| compound | symmetry | functional | hole effective mass (harmonic mean over directions) [mₑ] |
|---|---|---|---|
| Ge₂SO₃ | Cm | DFT-LDA | 0.476 |